First-principles data

## Fe<sub>2</sub>Sr<sub>2</sub>O<sub>5</sub> (Fmmm)
r2SCAN meta-GGA results
fastest magnon speed: 28 km/s

## Er/AlN(000-1)
r2SCAN meta-GGA results
interface energy: 0.05 J/m²

## Sr<sub>2</sub>BaSb<sub>2</sub> (P-3m1)
r²SCAN+rVV10 and r²SCAN results
hole polaron mass: 1.2 m_e

## Al<sub>2</sub>CuPt<sub>2</sub>CoTi<sub>2</sub> (P-4m2)
r²SCAN with spin–orbit coupling results
orbital moments (spins along a, Co): 0.040 μB
orbital moments (spins along b, Ti): -0.005 μB
orbital moments (spins along b, Co): 0.037 μB

## CdCu<sub>2</sub>SiSe<sub>3</sub>S (Cm)
r2SCAN meta-GGA results
rms displacement at 298 K (S, a): 0.095 Å
rms displacement at 298 K (S, b): 0.104 Å
rms displacement at 298 K (S, c): 0.089 Å

## Cu<sub>3</sub>NbSe<sub>4</sub>(110) on top of AlGaN<sub>2</sub>(100) [wurtzite (11-20)]
r²SCAN+rVV10 results
work of separation: 0.77 J/m²
interface dipole: 1.77 eV

## KMgS<sub>2</sub>O<sub>8</sub> (P-1)
r²SCAN shifted to the HSE06 gap results
refractive index at 589 nm: 1.03

## Ge<sub>3</sub>As<sub>2</sub>Se<sub>6</sub> (R-3m), p-type carriers
HSE06 with spin–orbit coupling results
Seebeck coefficient at 600 K (doping 1e+21 per cm³): 90 μV/K

## ordered W<sub>0.5</sub>Mo<sub>0.5</sub>Se<sub>2</sub> (P-6m2)
HSE06 with spin–orbit coupling results
undoped Seebeck coefficient (a, 600 K): 67 μV/K

## ZnIrTi (P-3m1)
r2SCAN meta-GGA results
quadrupole coupling size (Ir): 104 MHz
highest NQR line (Ir): 51.9 MHz

## ZnCa<sub>2</sub>SrBa (P4/mmm)
r2SCAN meta-GGA results
field gradient's asymmetry (Ca): 0.02

## Al<sub>3</sub>PtHf<sub>2</sub> (P6<sub>3</sub>/mmc)
r2SCAN meta-GGA results
field gradient Vzz (Hf): -5.22 ×10²¹ V/m²
field gradient's asymmetry (Hf): 0.00
quadrupole coupling size (Hf): 425 MHz
highest NQR line (Hf): 91.1 MHz
field gradient Vzz (Pt): 8.92 ×10²¹ V/m²
field gradient's asymmetry (Pt): 0.09

## Nb6MnRh (Pm-3)
r2SCAN meta-GGA results
Neel temperature: 178 K
mean field temperature: 348 K
Curie Weiss temperature: -284 K

## In<sub>2</sub>HgCs<sub>2</sub>Cl<sub>6</sub> (P-1)
r²SCAN+rVV10 results
quadrupole coupling size (Hg): 54.7 MHz
highest NQR line (Hg): 30.2 MHz

## AuRhLaGe<sub>2</sub> (P4/nmm)
r2SCAN meta-GGA results
quadrupole coupling size (Au): 96.9 MHz
highest NQR line (Au): 48.5 MHz

## CrSiAsO (Pmc2<sub>1</sub>)
HSE06 hybrid DFT results
calculated band gap: 0.37 eV

## Na<sub>3</sub>GdC<sub>3</sub>O<sub>9</sub> (Ama2)
r²SCAN with spin–orbit coupling results
orbital moments (spins along c, Gd): 0.015 μB
orbital moments (spins along a, Gd): 0.015 μB

## Cr4Fe5 (I4/mmm)
r2SCAN meta-GGA results
formation energy: 0.18 eV per atom

## RuP<sub>3</sub>O<sub>9</sub> (P-1)
r2SCAN meta-GGA results
rms displacement at 298 K (Ru, a): 0.067 Å
rms displacement at 298 K (Ru, b): 0.077 Å
rms displacement at 298 K (Ru, c): 0.069 Å
rms displacement at 298 K (P, a): 0.079 Å
rms displacement at 298 K (P, b): 0.076 Å
rms displacement at 298 K (P, c): 0.077 Å

## Bi<sub>3</sub>Zr<sub>5</sub> (P6<sub>3</sub>/mcm)
r2SCAN meta-GGA results
Curie temperature: 89 K

## ScCoIrB2 (I-4m2)
r2SCAN meta-GGA results
field gradient Vzz (Ir): 21.5 ×10²¹ V/m²
field gradient's asymmetry (Ir): 0.00
quadrupole coupling size (Ir): 425 MHz
highest NQR line (Ir): 212 MHz

## C16H16O2 (P21/c)
r²SCAN+rVV10 shifted to the HSE06 gap results
direct absorption at 589 nm: 35 per μm

## melt-quenched amorphous As<sub>16</sub>Sb<sub>50</sub>Te<sub>34</sub>
r²SCAN with HSE06's shift results
remark: a learned potential made the glass; this method failed a lab check: Tauc gap, between like materials
calculated Tauc gap: 0.409 eV

## Co2ZnGa2 (P4/mbm)
r2SCAN meta-GGA results
spin wave stiffness: 786 meV Å²
exchange stiffness: 8.6 pJ/m

## YIrPdGe2 (I-4m2), 193Ir Mössbauer spectrum
r2SCAN meta-GGA results
quadrupole splitting (Ir): -1.56 mm/s
field gradient Vzz (Ir): -10.1 ×10²¹ V/m²
field gradient's asymmetry (Ir): 0.00

## AgPd<sub>2</sub>Mn (P4/mmm)
r²SCAN with spin–orbit coupling results
magnetic anisotropy constant: -0.24 MJ/m³
magnetic anisotropy energy: -0.093 meV per magnetic atom

## CrMnCa<sub>2</sub>O<sub>6</sub> (P-1)
r²SCAN+U results
net magnetic moment: 0.10 μB per atom

## kurgantaite (SrCaB<sub>5</sub>O<sub>9</sub>Cl·H<sub>2</sub>O), absolute temperature 300 K
r2SCAN meta-GGA results
frequency below which heat is carried (50%): 128 cm-1
frequency below which heat is carried (90%): 491 cm-1

## Ir<sub>2</sub>Sr<sub>3</sub>Sb<sub>3</sub> (Cmcm), 193Ir Mössbauer spectrum
r²SCAN+rVV10 results
quadrupole splitting (Ir): 2.20 mm/s
field gradient Vzz (Ir): 14.3 ×10²¹ V/m²
field gradient's asymmetry (Ir): 0.04

## VCu<sub>2</sub>AgSe<sub>4</sub> (P-42m)
HSE06 with spin–orbit coupling results
undoped conductivity over relaxation time (900 K): 0.00079 ×10¹⁸ per Ω m s

## YPt<sub>3</sub>(100) on top of LaSb(100)
r²SCAN+rVV10 results
remark: the work of separation and contact potential missed their lab checks
contact potential: 1.26 eV

## NiMo<sub>4</sub>V<sub>5</sub> (P4/mmm)
r2SCAN meta-GGA results
Curie Weiss temperature: 210 K